## B2Zr (space group P6/mmm), Mg at the Zr position
PBEsol on r²SCAN geometries results
remark: not checked against measurements; may not be converged with the cell's size
solution energy (against bulk Mg and bulk Zr): 2.95 eV

## interstitial Sb in amorphous Cu50Zr50, optimized from starting points in the largest free-volume pockets, avg. over sites
r²SCAN results
remark: not checked against measurements; a learned potential made the glass
solution energy (against bulk Sb): -0.77 eV

## NbSi2 (space group P6_222), Zr at the Nb position, chemical potentials bounded by the elemental phases or spontaneous vacancy formation, competing compounds not considered
optB86b-vdW on r²SCAN geometries results
remark: not checked against measurements
solution energy (Nb-rich, Zr from bulk Zr): 0.02 eV
solution energy (Si-rich, Zr from bulk Zr): -1.57 eV

## B2Ta (space group P6/mmm), one Cl atom captured by the Ta monovacancy, Cl coordinated by 10 B and 2 Ta, vacancy formation energy included, Cl from HCl releasing H2, removed Ta referenced to elemental Ta
r²SCAN results
remark: not checked against measurements; the real crystal is probably full of vacancies, unlike this ideal one
solution energy (without zero-point energy): 7.88 eV
solution energy (with zero-point energy): 7.88 eV

## interstitial Rh in amorphous TiSi2O6, charge state -1, EF at midgap, averaged over the lowest-energy site of each cell
r²SCAN results
remark: not checked against measurements; a learned potential made the glass
solution energy (against bulk Rh): 3.93 eV
solution energy (against a free Rh atom): -1.47 eV

## Si2Zr (space group Cmcm), Sb at the Zr position
r²SCAN results
remark: not checked against measurements
solution energy (against bulk Sb and bulk Zr): 5.37 eV